DFT results

PtRb2S2 (No. 71)
functional: r2SCAN+rVV10
crystallographic density Dx: 5.54 g/cm³
energy above the convex hull of competing phases: -117 meV atom⁻¹
cohesive energy per atom: 3.89 eV/atom

AuLaSrO4 (No. 107)
functional: HSE06
crystallographic density Dx: 7.44 g/cm³
energy above the convex hull of competing phases: 261 meV atom⁻¹

Ir2NbGa (P63/mmc)
functional: PBE
net spin moment: 0.00 μB/atom

AuLa4LiO8 (No. 65)
functional: HSE06
calculated energy gap: 3.37 eV

LiCd2AlO4 (I-4)
functional: r2SCANh
calculated direct gap Eg^dir: 2.93 eV
crystallographic density Dx: 5.29 g/cm³
energy above the convex hull of competing phases: 78 meV atom⁻¹

CaZnPb (P3m1)
functional: r2SCAN
shear modulus G: 24 GPa
Young's modulus E: 60 GPa

CrNiO3 (No. 155)
functional: r2SCAN+rVV10
formation energy per atom: -1.81 eV/atom

TiOCl (Pmmn)
functional: r2SCAN+U
net spin moment: 0.00 μB/atom